First-principles data

We ran r2SCAN on B2 rhodium aluminide and found that its per-axis rms displacement of Rh atoms from equilibrium at 0 K is 0.032 Å and its per-axis rms displacement of Al atoms from equilibrium at 0 K is 0.047 Å.

We ran r2SCAN on double perovskite La$_2$ZnRhO$_6$ and found that its per-axis rms displacement of La atoms from equilibrium at 0 K is 0.034 Å, its per-axis rms displacement of Zn atoms from equilibrium at 0 K is 0.040 Å, its per-axis rms displacement of Rh atoms from equilibrium at 0 K is 0.030 Å and its per-axis rms displacement of O atoms from equilibrium at 0 K is 0.058 Å.

When B2 ScZn is calculated with r2SCAN, the per-axis rms displacement of Sc atoms from equilibrium at 0 K is 0.048 Å and the per-axis rms displacement of Zn atoms from equilibrium at 0 K is 0.049 Å.

We ran r2SCAN on rhombohedral La$_6$O$_8$Se (R$\bar{3}$) and found that its per-axis rms displacement of La atoms from equilibrium at 0 K is 0.035 Å, its per-axis rms displacement of O atoms from equilibrium at 0 K is 0.064 Å and its per-axis rms displacement of Se atoms from equilibrium at 0 K is 0.038 Å.

We ran r2SCAN on ilmenite-type zinc metagermanate (R$\bar{3}$) and found that its per-axis rms displacement of Zn atoms from equilibrium at 0 K is 0.042 Å, its per-axis rms displacement of Ge atoms from equilibrium at 0 K is 0.033 Å and its per-axis rms displacement of O atoms from equilibrium at 0 K is 0.051 Å.

We ran r2SCAN on TiCuSn (P63mc) and found that its per-axis rms displacement of Ti atoms from equilibrium at 0 K is 0.045 Å, its per-axis rms displacement of Cu atoms from equilibrium at 0 K is 0.047 Å and its per-axis rms displacement of Sn atoms from equilibrium at 0 K is 0.036 Å.

We ran r2SCAN on rhombohedral Hf$_2$CN (R$\bar{3}$m) and found that its per-axis rms displacement of Hf atoms from equilibrium at 0 K is 0.026 Å, its per-axis rms displacement of C atoms from equilibrium at 0 K is 0.049 Å and its per-axis rms displacement of N atoms from equilibrium at 0 K is 0.051 Å.

When monoclinic titanium(IV) chloride (P2$_1$/c) is calculated with r²SCAN+rVV10, the per-axis rms displacement of Ti atoms from equilibrium at 0 K is 0.056 Å and the per-axis rms displacement of Cl atoms from equilibrium at 0 K is 0.075 Å.

When AuSb2 (Pa-3) is calculated with r2SCAN, the per-axis rms displacement of Au atoms from equilibrium at 0 K is 0.035 Å and the per-axis rms displacement of Sb atoms from equilibrium at 0 K is 0.039 Å.

We ran r2SCAN on orthorhombic CuAlTeS (I2$_1$2$_1$2$_1$) and found that its per-axis rms displacement of Cu atoms from equilibrium at 0 K is 0.055 Å, its per-axis rms displacement of Al atoms from equilibrium at 0 K is 0.053 Å, its per-axis rms displacement of Te atoms from equilibrium at 0 K is 0.038 Å and its per-axis rms displacement of S atoms from equilibrium at 0 K is 0.051 Å.

When rhombohedral K$_2$IBr (R$\bar{3}$m) is calculated with r²SCAN+rVV10, the per-axis rms displacement of K atoms from equilibrium at 0 K is 0.068 Å, the per-axis rms displacement of I atoms from equilibrium at 0 K is 0.052 Å and the per-axis rms displacement of Br atoms from equilibrium at 0 K is 0.058 Å.

We ran r2SCAN on orthorhombic NbFeAs (Pnma) and found that its per-axis rms displacement of Nb atoms from equilibrium at 0 K is 0.037 Å, its per-axis rms displacement of Fe atoms from equilibrium at 0 K is 0.043 Å and its per-axis rms displacement of As atoms from equilibrium at 0 K is 0.037 Å.

When orthorhombic C$_4$H$_4$CdN$_{10}$ (Pbcn) is calculated with r²SCAN+rVV10, the per-axis rms displacement of Cd atoms from equilibrium at 0 K is 0.041 Å, the per-axis rms displacement of C atoms from equilibrium at 0 K is 0.056 Å, the per-axis rms displacement of N atoms from equilibrium at 0 K is 0.061 Å and the per-axis rms displacement of H atoms from equilibrium at 0 K is 0.139 Å.

We ran r²SCAN+rVV10 on monoclinic Na$_3$GeTe$_3$ (P2$_1$/c) and found that its per-axis rms displacement of Na atoms from equilibrium at 0 K is 0.087 Å, its per-axis rms displacement of Ge atoms from equilibrium at 0 K is 0.044 Å and its per-axis rms displacement of Te atoms from equilibrium at 0 K is 0.049 Å.

We ran r2SCAN on hexagonal SmAuSn (P6$_3$mc) and found that its per-axis rms displacement of Sm atoms from equilibrium at 0 K is 0.035 Å, its per-axis rms displacement of Au atoms from equilibrium at 0 K is 0.037 Å and its per-axis rms displacement of Sn atoms from equilibrium at 0 K is 0.036 Å.

When 1T-RhTe2 (P-3m1) is calculated with r²SCAN+rVV10, the per-axis rms displacement of Rh atoms from equilibrium at 0 K is 0.037 Å and the per-axis rms displacement of Te atoms from equilibrium at 0 K is 0.038 Å.

We ran r²SCAN+U on Ba3Fe2RhO9 (P63mc) and found that its per-axis rms displacement of Ba atoms from equilibrium at 0 K is 0.036 Å, its per-axis rms displacement of Fe atoms from equilibrium at 0 K is 0.039 Å, its per-axis rms displacement of Rh atoms from equilibrium at 0 K is 0.031 Å and its per-axis rms displacement of O atoms from equilibrium at 0 K is 0.060 Å.

When metavariscite AlPO$_4$·2H$_2$O is calculated with r2SCAN, the per-axis rms displacement of Al atoms from equilibrium at 0 K is 0.045 Å, the per-axis rms displacement of H atoms from equilibrium at 0 K is 0.138 Å, the per-axis rms displacement of P atoms from equilibrium at 0 K is 0.038 Å and the per-axis rms displacement of O atoms from equilibrium at 0 K is 0.060 Å.

When monoclinic dibarium trisilicate (P2$_1$) is calculated with r2SCAN, the per-axis rms displacement of Ba atoms from equilibrium at 0 K is 0.038 Å, the per-axis rms displacement of Si atoms from equilibrium at 0 K is 0.043 Å and the per-axis rms displacement of O atoms from equilibrium at 0 K is 0.062 Å.

When MgAl2O4 spinel (Fd-3m) is calculated with r2SCAN, the per-axis rms displacement of Mg atoms from equilibrium at 0 K is 0.046 Å, the per-axis rms displacement of Al atoms from equilibrium at 0 K is 0.042 Å and the per-axis rms displacement of O atoms from equilibrium at 0 K is 0.049 Å.

We ran r²SCAN+U on monoclinic HfV$_2$F$_8$ (C2/m) and found that its per-axis rms displacement of Hf atoms from equilibrium at 0 K is 0.032 Å, its per-axis rms displacement of V atoms from equilibrium at 0 K is 0.042 Å and its per-axis rms displacement of F atoms from equilibrium at 0 K is 0.065 Å.

When FeSbS (P21/c) is calculated with r2SCAN, the per-axis rms displacement of Fe atoms from equilibrium at 0 K is 0.035 Å, the per-axis rms displacement of Sb atoms from equilibrium at 0 K is 0.032 Å and the per-axis rms displacement of S atoms from equilibrium at 0 K is 0.042 Å.

When monoclinic CoMnSc$_2$O$_6$ (P2$_1$/c) is calculated with r²SCAN+U, the per-axis rms displacement of Co atoms from equilibrium at 0 K is 0.039 Å, the per-axis rms displacement of Mn atoms from equilibrium at 0 K is 0.034 Å, the per-axis rms displacement of Sc atoms from equilibrium at 0 K is 0.043 Å and the per-axis rms displacement of O atoms from equilibrium at 0 K is 0.054 Å.

We ran r²SCAN+U+rVV10 on vivianite (Fe$_3$(PO$_4$)$_2$·8H$_2$O) and found that its per-axis rms displacement of Fe atoms from equilibrium at 0 K is 0.045 Å, its per-axis rms displacement of H atoms from equilibrium at 0 K is 0.137 Å, its per-axis rms displacement of P atoms from equilibrium at 0 K is 0.041 Å and its per-axis rms displacement of O atoms from equilibrium at 0 K is 0.064 Å.

When C15 HfNi$_2$ is calculated with r2SCAN, the per-axis rms displacement of Hf atoms from equilibrium at 0 K is 0.037 Å and the per-axis rms displacement of Ni atoms from equilibrium at 0 K is 0.041 Å.

We ran r²SCAN+rVV10 on CsRbTeSe (P3m1) and found that its per-axis rms displacement of Cs atoms from equilibrium at 0 K is 0.052 Å, its per-axis rms displacement of Rb atoms from equilibrium at 0 K is 0.058 Å, its per-axis rms displacement of Te atoms from equilibrium at 0 K is 0.051 Å and its per-axis rms displacement of Se atoms from equilibrium at 0 K is 0.056 Å.

When tetragonal Mg$_4$GeSi (P4/mmm) is calculated with r2SCAN, the per-axis rms displacement of Mg atoms from equilibrium at 0 K is 0.060 Å, the per-axis rms displacement of Ge atoms from equilibrium at 0 K is 0.042 Å and the per-axis rms displacement of Si atoms from equilibrium at 0 K is 0.052 Å.

When scheelite lanthanum niobate is calculated with r2SCAN, the per-axis rms displacement of La atoms from equilibrium at 0 K is 0.033 Å, the per-axis rms displacement of Nb atoms from equilibrium at 0 K is 0.036 Å and the per-axis rms displacement of O atoms from equilibrium at 0 K is 0.061 Å.

We ran r²SCAN+U on tetragonal iron tellurate (P4$_2$/mnm) and found that its per-axis rms displacement of Fe atoms from equilibrium at 0 K is 0.038 Å, its per-axis rms displacement of Te atoms from equilibrium at 0 K is 0.027 Å and its per-axis rms displacement of O atoms from equilibrium at 0 K is 0.053 Å.

We ran r²SCAN+rVV10 on CdPo (F-43m) and found that its per-axis rms displacement of Cd atoms from equilibrium at 0 K is 0.052 Å and its per-axis rms displacement of Po atoms from equilibrium at 0 K is 0.042 Å.

When orthorhombic Mg$_3$MnO$_4$ (Pmmm) is calculated with r²SCAN+U, the per-axis rms displacement of Mg atoms from equilibrium at 0 K is 0.048 Å, the per-axis rms displacement of Mn atoms from equilibrium at 0 K is 0.040 Å and the per-axis rms displacement of O atoms from equilibrium at 0 K is 0.052 Å.

When monoclinic Fe$_2$Se$_3$S (Pm) is calculated with r2SCAN, the per-axis rms displacement of Fe atoms from equilibrium at 0 K is 0.036 Å, the per-axis rms displacement of Se atoms from equilibrium at 0 K is 0.034 Å and the per-axis rms displacement of S atoms from equilibrium at 0 K is 0.043 Å.